r²SCAN predicts that substitutional Ni on Ru sites at the Σ3 (111)[11̄0] STGB in CsCl-structured RuAl (solute coverage 3.24 atoms/nm²) (remark: the solute's site lies off the boundary plane) has a shortest Ni-Ru distance of 2.34 Å, a shortest Ni-Al distance of 2.46 Å, a Bader charge of the Ni solute of -1.26 e and an expansion normal to the boundary, relative to the clean one of -0.07 Å.